First-principles data

With DFT (r2SCAN), we obtain for Zn2Fe2Ir2O9 (space group P-3c1) a magnetization M of 0.6 μB per atom.
Calculations on GaAl2Sb3 (space group P3m1) (+1.2% uniaxial strain along [0001]) with DFT-PBE yield a mean atomic volume of 30 Å³ per atom.